* TaVPt2Al2 in P-4m2: RPA@r2SCAN enthalpy of mixing ΔH_mix from the F-43m end members TaPtAl and VPtAl 25.41 meV/atom